First-principles data

Within DFT-LDA, LaY3Se4 (Pm-3m) is found to have a Poisson's ratio νH in the Hill approximation of 0.329.